| compound | case | theory | shortest C-Mo distance (adsorbate C, surface Mo) [Å] | shortest O-Mo distance (adsorbate O, surface Mo) [Å] | carbon–hydrogen bond length in the adsorbate [Å] | carbon–oxygen bond length in the adsorbate [Å] |
|---|---|---|---|---|---|---|
| HCO* on Cl-precovered Mo(110), 8.9 Cl nm⁻² | slab cell with a surface area of 1.12 nm² | rev-vdW-DF2 | 2.14 | 2.06 | 1.10 | 1.41 |